Calculated properties

When Li_Ge in diamond-cubic Ge (charge -3, Li relaxed off the site, like an interstitial beside a vacancy) is calculated with GGA-PBEsol (remark: rough, as its electronic state depends on the k-points), the length of each of the 3 shortest Li–Ge contacts, counting neighbors of Li and of its unrelaxed position is 2.54 angstrom, the distance r(Li–Ge) to the 4th–6th closest Ge (counting the neighbours of Li and those of its starting position) is 2.61 angstrom, the distance r(Li–Ge) to the 7th–8th closest Ge (counting the neighbours of Li and those of its starting position) is 2.98 angstrom, the d(Li–Ge) for the 9th closest Ge atom among the neighbours of Li and of its initial site is 4.00 angstrom and the distance r(Li–Ge) to the 10th–12th closest Ge (counting the neighbours of Li and those of its starting position) is 5.79 angstrom.